Computed values

Q: What does BEEF-vdW give for SnPd3Mg2(10-10) surface in P-3m1, no. 164 (15.6 Å thin film)?
A: The calculated bandgap energy is 0.0 eV.

Q: What does r2SCAN give for Al3Ga2InSb2P4 in P1, no. 1?
A: The formation energy from the elements is -0.4 eV/atom.